Simulation summary

r²SCAN+rVV10 run on antipolar orthorhombic ZrO2 (Pbca) with 6.25% of the cations replaced by Y and 3.12% of the anions by H, stress-free, one quasi-random Zr30Y2O62H2 cell (remark: not checked against measurements) finished: total energy relative to the ferroelectric orthorhombic phase (Pca21) = -10.2 meV per formula unit
LDA run on t-Hf0.25Zr0.75O2:Al (P42/nmc) with 12.5% Al on the cation sublattice and 3.12% charge-compensating V_O on the O sublattice, stress-free, one quasi-random Zr21Hf7Al4O62 cell (remark: the same calculation in r2SCAN+rVV10 missed its lab check; a more distorted form of the stress-free polar phase is lower; the tetragonal cell is distorted, and is tetragonal only on average) finished: total energy relative to the ferroelectric orthorhombic phase (Pca21) = -66.0 meV per formula unit
PBEsol run on monoclinic (P21/c) ZrO2 with La on 6.25% and Sc on 6.25% of cation sites and compensating vacancies on 3.12% of O sites, stress-free, one quasi-random Zr28La2Sc2O62 cell (remark: not checked against measurements; a more distorted form of the stress-free polar phase is lower) finished: total energy relative to the ferroelectric orthorhombic phase (Pca21) = -32.2 meV per formula unit
r²SCAN+rVV10 run on tetragonal HfO2:Sc,V (P42/nmc, 9.38% Sc and 9.38% V relative to all cations), stress-free, one quasi-random Hf26Sc3V3O64 cell (remark: this method missed its lab check; the tetragonal cell is distorted, and is tetragonal only on average) finished: total energy relative to the ferroelectric orthorhombic phase (Pca21) = -4.6 meV per formula unit
r²SCAN+rVV10 run on antipolar orthorhombic (Pbca) ZrO2 with Sc on 6.25% of the cation sites and Mo on 3.12% of the cation sites, stress-free, one quasi-random Zr29Sc2MoO64 cell (remark: not checked against measurements) finished: total energy relative to the ferroelectric orthorhombic phase (Pca21) = -10.7 meV per formula unit
LDA run on Si-Ce co-doped m-ZrO2 (P21/c), 6.25 cat% Si and 6.25 cat% Ce, stress-free, one quasi-random Zr28Si2Ce2O64 cell (remark: not checked against measurements; the monoclinic phase is strongly distorted) finished: total energy relative to the ferroelectric orthorhombic phase (Pca21) = -39.2 meV per formula unit
PBEsol run on tetragonal HfO2:Y,V (P42/nmc, 6.25% Y and 6.25% V relative to all cations), stress-free, one quasi-random Hf28Y2V2O64 cell (remark: the same calculation in r2SCAN+rVV10 missed its lab check; the tetragonal cell is distorted, and is tetragonal only on average) finished: total energy relative to the ferroelectric orthorhombic phase (Pca21) = -7.8 meV per formula unit
LDA run on Mg-Nb co-doped m-Hf0.5Zr0.5O2 (P21/c), 6.25 cat% Mg and 12.5 cat% Nb, stress-free, one quasi-random Hf13Zr13Nb4Mg2O64 cell (remark: not checked against measurements) finished: total energy relative to the ferroelectric orthorhombic phase (Pca21) = -57.0 meV per formula unit
HSE06 on r²SCAN+rVV10 geometries run on t-HfO2:Pr (P42/nmc) with 12.5% Pr on the cation sublattice and 3.12% charge-compensating V_O on the O sublattice, stress-free, one quasi-random Hf28Pr4O62 cell (remark: the same calculation in r2SCAN+rVV10 missed its lab check; the polar phase is strongly distorted; the tetragonal cell is distorted, and is tetragonal only on average) finished: total energy relative to the ferroelectric orthorhombic phase (Pca21) = -9.3 meV per formula unit
LDA run on t-Hf0.75Zr0.25O2:Gd (P42/nmc) with 12.5% Gd on the cation sublattice and 3.12% charge-compensating V_O on the O sublattice, stress-free, one quasi-random Hf21Zr7Gd4O62 cell (remark: the same calculation in r2SCAN+rVV10 missed its lab check; nearer to cubic than to tetragonal) finished: total energy relative to the ferroelectric orthorhombic phase (Pca21) = -23.4 meV per formula unit
LDA run on Y-Mo co-doped m-HfO2 (P21/c), 12.5 cat% Y and 6.25 cat% Mo, stress-free, one quasi-random Hf26Y4Mo2O64 cell (remark: not checked against measurements) finished: total energy relative to the ferroelectric orthorhombic phase (Pca21) = -39.3 meV per formula unit
r²SCAN+rVV10 run on tetragonal ZrO2:Mg,Ta (P42/nmc, 6.25% Mg and 12.5% Ta relative to all cations), stress-free, one quasi-random Zr26Ta4Mg2O64 cell (remark: this method missed its lab check) finished: total energy relative to the ferroelectric orthorhombic phase (Pca21) = 24.9 meV per formula unit
LDA run on monoclinic P21/c Hf0.75Zr0.25O2 with 12.5% cation-site Ga doping and 3.12% of O sites vacant for charge compensation, stress-free, one quasi-random Hf21Zr7Ga4O62 cell (remark: not checked against measurements) finished: total energy relative to the ferroelectric orthorhombic phase (Pca21) = -22.4 meV per formula unit
LDA run on monoclinic (P21/c) Hf0.5Zr0.5O2 with C on 3.12% of the anion sites and compensating vacancies on 3.12% of the O sites, stress-free, one quasi-random Hf16Zr16C2O60 cell (remark: not checked against measurements) finished: total energy relative to the ferroelectric orthorhombic phase (Pca21) = -36.5 meV per formula unit
HSE06 on r²SCAN+rVV10 geometries run on antipolar orthorhombic ZrO2 (Pbca) with 3.12% of the cations replaced by Y and 1.56% of the anions by H, stress-free, one quasi-random Zr31YO63H cell (remark: not checked against measurements) finished: total energy relative to the ferroelectric orthorhombic phase (Pca21) = -5.2 meV per formula unit
r²SCAN+rVV10 run on Sc-P co-doped m-Hf0.5Zr0.5O2 (P21/c), 9.38 cat% Sc and 9.38 cat% P, stress-free, one quasi-random Hf13Zr13Sc3P3O64 cell (remark: not checked against measurements) finished: total energy relative to the ferroelectric orthorhombic phase (Pca21) = -76.8 meV per formula unit
r²SCAN+rVV10 run on La/Si co-doped HfO2 (12.5/6.25 cat.%, antipolar o-phase, Pbca) with 3.12% of its O sites vacant for charge balance, stress-free, one quasi-random Hf26La4Si2O62 cell (remark: not checked against measurements) finished: total energy relative to the ferroelectric orthorhombic phase (Pca21) = -5.7 meV per formula unit
HSE06 on r²SCAN+rVV10 geometries run on La-doped antipolar o-HfO2 (Pbca), La on 6.25% of cation sites, 1.56% compensating and 3.12% uncompensated V_O as fractions of O sites, stress-free, one quasi-random Hf30La2O61 cell (remark: not checked against measurements) finished: total energy relative to the ferroelectric orthorhombic phase (Pca21) = -9.3 meV per formula unit
HSE06 on r²SCAN+rVV10 geometries run on t-Hf0.25Zr0.75O2:Sc (P42/nmc) with 6.25% Sc on the cation sublattice and 1.56% charge-compensating V_O on the O sublattice, stress-free, one quasi-random Zr23Hf7Sc2O63 cell (remark: the same calculation in r2SCAN+rVV10 missed its lab check) finished: total energy relative to the ferroelectric orthorhombic phase (Pca21) = 25.0 meV per formula unit
HSE06 on r²SCAN+rVV10 geometries run on tetragonal (P42/nmc) Hf0.75Zr0.25O2 doped with 6.25 at.% Ge (cation basis), stress-free, one quasi-random Hf23Zr7Ge2O64 cell (remark: the same calculation in r2SCAN+rVV10 missed its lab check) finished: total energy relative to the ferroelectric orthorhombic phase (Pca21) = 8.0 meV per formula unit
HSE06 on r²SCAN+rVV10 geometries run on tetragonal Hf0.5Zr0.5O2:Ba,W (P42/nmc, 6.25% Ba and 6.25% W relative to all cations), stress-free, one quasi-random Hf14Zr14Ba2W2O64 cell (remark: the same calculation in r2SCAN+rVV10 missed its lab check; the tetragonal cell is distorted, and is tetragonal only on average) finished: total energy relative to the ferroelectric orthorhombic phase (Pca21) = -16.5 meV per formula unit
LDA run on Al/Ti co-doped Hf0.5Zr0.5O2 (6.25/3.12 cat.%, antipolar o-phase, Pbca) with 1.56% of its O sites vacant for charge balance, stress-free, one quasi-random Zr15Hf14Al2TiO63 cell (remark: not checked against measurements) finished: total energy relative to the ferroelectric orthorhombic phase (Pca21) = -5.1 meV per formula unit
PBEsol run on antipolar orthorhombic (Pbca) ZrO2 with Na on 6.25% of the cation sites and compensating vacancies on 4.69% of the O sites, stress-free, one quasi-random Zr30Na2O61 cell (remark: not checked against measurements) finished: total energy relative to the ferroelectric orthorhombic phase (Pca21) = -21.5 meV per formula unit
r²SCAN+rVV10 run on monoclinic (P21/c) Hf0.5Zr0.5O2 with Al on 6.25% and Gd on 6.25% of cation sites and compensating vacancies on 3.12% of O sites, stress-free, one quasi-random Hf14Zr14Al2Gd2O62 cell (remark: not checked against measurements; a more distorted form of the stress-free monoclinic phase is lower) finished: total energy relative to the ferroelectric orthorhombic phase (Pca21) = -19.2 meV per formula unit
HSE06 on r²SCAN+rVV10 geometries run on tetragonal (P42/nmc) ZrO2 with N on 3.12% of the anion sites and Cl on 3.12% of the anion sites, stress-free, Zr32O60N2Cl2 cell (remark: the same calculation in r2SCAN+rVV10 missed its lab check; the tetragonal cell is distorted, and is tetragonal only on average) finished: total energy relative to the ferroelectric orthorhombic phase (Pca21) = 25.2 meV per formula unit
HSE06 on r²SCAN+rVV10 geometries run on monoclinic (P21/c) ZrO2 with Tb on 12.5% of the cation sites and compensating vacancies on 3.12% of the O sites, stress-free, one quasi-random Zr28Tb4O62 cell (remark: not checked against measurements; a more distorted form of the stress-free polar phase is lower) finished: total energy relative to the ferroelectric orthorhombic phase (Pca21) = -50.2 meV per formula unit
LDA run on tetragonal (P42/nmc) Hf0.75Zr0.25O2 doped with 3.12 at.% Ti (cation basis), stress-free, one quasi-random Hf23Zr8TiO64 cell (remark: the same calculation in r2SCAN+rVV10 missed its lab check) finished: total energy relative to the ferroelectric orthorhombic phase (Pca21) = 48.2 meV per formula unit
r²SCAN+rVV10 run on nonpolar orthorhombic Pbcn polymorph of Hf0.5Zr0.5O2 in which Al occupies 6.25% of the metal positions and F occupies 3.12% of the anion positions, stress-free, one quasi-random Hf15Zr15Al2O62F2 cell (remark: not checked against measurements) finished: total energy relative to the ferroelectric orthorhombic phase (Pca21) = 56.6 meV per formula unit
r2SCAN run on non-polar orthorhombic (Pbcn) HfO2 with S on 6.25% of the anion sites, stress-free, Hf32O60S4 cell (remark: not checked against measurements) finished: total energy relative to the ferroelectric orthorhombic phase (Pca21) = -34.5 meV per formula unit
r2SCAN run on monoclinic (P21/c) Hf0.5Zr0.5O2 with Al on 3.12% of the cation sites and P on 3.12% of the cation sites, stress-free, one quasi-random Hf15Zr15AlPO64 cell (remark: not checked against measurements) finished: total energy relative to the ferroelectric orthorhombic phase (Pca21) = -61.8 meV per formula unit
r2SCAN run on ZrO2 in the monoclinic P21/c phase, anion-doped with Se on 6.25% of anion sites, stress-free, Zr32O60Se4 cell (remark: not checked against measurements) finished: total energy relative to the ferroelectric orthorhombic phase (Pca21) = -57.6 meV per formula unit
r²SCAN+rVV10 run on antipolar orthorhombic Hf0.5Zr0.5O2 (Pbca) with 3.12% of the cations replaced by La and 1.56% of the anions by F, stress-free, one quasi-random Zr16Hf15LaO63F cell (remark: not checked against measurements) finished: total energy relative to the ferroelectric orthorhombic phase (Pca21) = -15.6 meV per formula unit